{"formula": "AsLiO₄Zn", "sg": "I4̄", "xc": "DFT-HSE06", "ΔH_f [eV/atom]": -1.69}
{"formula": "Ag4SnBi", "sg": "F-43m", "xc": "DFT-PBEsol", "ΔH_f [eV/atom]": 0.03}